hexagonal Mg5ZnO6 (space group P-6m2, hexagonal), pressure: 4 GPa by PBEsol0 -> calculated band-gap energy 5.14 eV
triclinic ordered Al2Se0.5S2.5 (space group P1, triclinic) by PBE0 -> volume 22.7 Å³/atom
AgHg2GaTe4 (space group I-42m) by optB88-vdW (remark: doubtful: it includes the strain energy of another functional's geometry) -> heat of formation -0.15 eV per atom
tetragonal Sr2MnO2Cl2 (space group I4/mmm, tetragonal) by DFT (PBEsol) (remark: without LO-TO splitting) -> highest optical phonon frequency at Γ 510 cm^-1